When HoNi4Au (space group F-43m) is calculated with r2SCAN, the shortest Ni–Ni bond length is 2.42 Å, the closest Ho–Ni contact distance is 2.86 Å and the closest Ni–Au contact distance is 2.86 Å.
When orthorhombic Ni2RhIr (space group No. 25) is calculated with r2SCAN, the closest Ni–Ir contact distance is 2.49 Å and the closest Ni–Rh contact distance is 2.51 Å.
When rhombohedral BaLa2Ag2Sn2 (space group No. 166) is calculated with r2SCAN, the closest Ag–Sn contact distance is 2.93 Å, the closest La–Ag contact distance is 3.09 Å and the closest Ba–Sn contact distance is 3.68 Å.
When trigonal Sr3Fe2ScO9 (space group No. 164) is calculated with r2SCAN+U, the closest Fe–O contact distance is 1.86 Å, the closest Sc–O contact distance is 2.05 Å and the closest Sr–O contact distance is 2.72 Å.
We ran r2SCAN on orthorhombic Y2AuZn5 (space group No. 63) and found that its shortest Zn–Zn bond length is 2.46 Å, its closest Au–Zn contact distance is 2.55 Å and its closest Y–Zn contact distance is 3.02 Å.
When Tm6Cu16Al7 (space group Fm-3m) is calculated with r2SCAN, the closest Cu–Al contact distance is 2.48 Å and the closest Tm–Cu contact distance is 2.90 Å.
We ran r2SCAN on monoclinic Sc6Sb2As3Te (space group No. 12) and found that its closest Sc–As contact distance is 2.72 Å, its closest Sc–Sb contact distance is 2.92 Å and its closest Sc–Te contact distance is 2.96 Å.
When tetragonal CuGa5Se8 (space group No. 111) is calculated with r2SCAN, the closest Ga–Se contact distance is 2.39 Å and the closest Cu–Se contact distance is 2.41 Å.
We ran r2SCAN on La6Pt4Bi (space group Cmcm) and found that its closest La–Pt contact distance is 2.86 Å and its closest La–Bi contact distance is 3.33 Å.
When monoclinic Ti5Ta4Nb (space group No. 12) is calculated with r2SCAN, the closest Ta–Nb contact distance is 2.78 Å, the shortest Ta–Ta bond length is 2.81 Å, the shortest Ti–Ti bond length is 2.81 Å, the closest Ti–Nb contact distance is 2.84 Å and the closest Ti–Ta contact distance is 2.85 Å.
When monoclinic C4H6CuN6S2 (space group No. 14) is calculated with r2SCAN+rVV10, the closest N–H contact distance is 1.01 Å, the closest C–H contact distance is 1.09 Å, the closest C–N contact distance is 1.30 Å, the closest C–S contact distance is 1.74 Å and the closest Cu–N contact distance is 1.97 Å.
When cubic Nb6PtSn (space group No. 200) is calculated with r2SCAN, the shortest Nb–Nb bond length is 2.55 Å, the closest Nb–Pt contact distance is 2.91 Å and the closest Nb–Sn contact distance is 2.94 Å.
When ScNi9Zn2 (space group P4/mmm) is calculated with r2SCAN, the shortest Ni–Ni bond length is 2.47 Å, the closest Ni–Zn contact distance is 2.48 Å and the closest Sc–Ni contact distance is 2.55 Å.
We ran r2SCAN on tetragonal Mg4In2N (space group No. 141) and found that its closest Mg–N contact distance is 2.12 Å and its shortest In–In bond length is 2.96 Å.
We ran r2SCAN on cubic MgTiNiIr (space group No. 216) and found that its closest Mg–Ir contact distance is 2.64 Å and its closest Ti–Ni contact distance is 2.64 Å.
When SrMgSn6 (space group Amm2) is calculated with r2SCAN, the shortest Sn–Sn bond length is 2.99 Å, the closest Mg–Sn contact distance is 3.07 Å and the closest Sr–Sn contact distance is 3.44 Å.
When tetragonal LaPd2Al2 (space group No. 129) is calculated with r2SCAN, the closest Pd–Al contact distance is 2.52 Å and the closest La–Pd contact distance is 3.34 Å.
We ran r2SCAN+U on rhombohedral Li2CdCoF6 (space group No. 146) and found that its closest Li–F contact distance is 1.92 Å, its closest Co–F contact distance is 2.03 Å and its closest Cd–F contact distance is 2.18 Å.
We ran r2SCAN+U on orthorhombic CaCr2O2(PO4)2 (space group No. 70) and found that its closest P–O contact distance is 1.53 Å, its closest Cr–O contact distance is 1.79 Å and its closest Ca–O contact distance is 2.35 Å.
When CaLaMnNbO6 (space group Pc) is calculated with r2SCAN+U, the closest Nb–O contact distance is 1.85 Å, the closest Mn–O contact distance is 2.01 Å, the closest Ca–O contact distance is 2.35 Å and the closest La–O contact distance is 2.44 Å.
When tetragonal Zr2TiInO (space group No. 123) is calculated with r2SCAN, the closest Ti–O contact distance is 2.00 Å, the closest Zr–O contact distance is 2.31 Å and the closest Zr–In contact distance is 3.06 Å.
When triclinic C6H18AsO6P3S6 (space group No. 2) is calculated with r2SCAN+rVV10, the closest C–H contact distance is 1.09 Å, the closest C–O contact distance is 1.44 Å, the closest P–O contact distance is 1.58 Å, the closest P–S contact distance is 1.95 Å and the closest As–S contact distance is 2.35 Å.
When monoclinic Sr3IO7 (space group No. 8) is calculated with r2SCAN, the closest I–O contact distance is 1.89 Å and the closest Sr–O contact distance is 2.34 Å.
When orthorhombic Y3MgIn (space group No. 63) is calculated with r2SCAN, the closest Y–In contact distance is 3.26 Å and the closest Y–Mg contact distance is 3.26 Å.